First-principles data

HSE06 predicts that monoclinic Sn3TeSeI2 in #8 has a highest Γ-point phonon frequency of the simulation cell of 166.3 1/cm and a ΔE_mix vs. C2/m Sn3Se2I2 and C2/m Sn3Te2I2 of 3.379 meV per atom.
PET-OMAD-S (machine-learned potential) gives AgInTe2 in C2/m a highest Γ-point phonon frequency of the simulation cell of 124.4 1/cm.
HSE06+D3 gives monoclinic W2S3Te in #6 a highest Γ-point phonon frequency of the simulation cell of 433.0 1/cm.
r²SCAN gives Rb2K2Ag2AsP in Pm a highest Γ-point phonon frequency of the simulation cell of 287.4 1/cm and a ΔE_mix vs. P21/m RbKAgP and P21/m RbKAgAs of 0.583 meV per atom.
HSE06 predicts that tetragonal TaNbCo2SiGe in #82 has a highest Γ-point phonon frequency of the simulation cell of 375.0 1/cm and a ΔE_mix vs. P-4m2 TaNbCo2Si2 and P-4m2 TaNbCo2Ge2 of -0.853 meV per atom.
r²SCAN predicts that w-BAs has a highest Γ-point phonon frequency of the simulation cell of 718.5 1/cm.
PET-OMat-S (machine-learned potential) predicts that A15 Mo3Ge has a highest Γ-point phonon frequency of the simulation cell of 281.8 1/cm.
PBEsol gives Ag2AuTeSe3Br in Cm a highest Γ-point phonon frequency of the simulation cell of 215.7 1/cm and a ΔE_mix vs. R3m Ag3TeSe3Br and R3m Au3TeSe3Br of -9.562 meV per atom.
PBEsol gives trigonal NaZr2N3 in #164 a highest Γ-point phonon frequency of the simulation cell of 654.0 1/cm.
HISS gives triclinic V2O5 in #2 (pressurized to 3 GPa) a highest Γ-point phonon frequency of the simulation cell of 1146 1/cm.
r2SCAN+D3(BJ) predicts that trigonal HfZr2S6 in #162 has a highest Γ-point phonon frequency of the simulation cell of 330.8 1/cm and a ΔE_mix vs. P-3m1 HfS2 and P-3m1 ZrS2 of 0.671 meV per atom.
PET-OMat-S (machine-learned potential) gives tetragonal SrRu2Si2 in #139 a highest Γ-point phonon frequency of the simulation cell of 393.8 1/cm.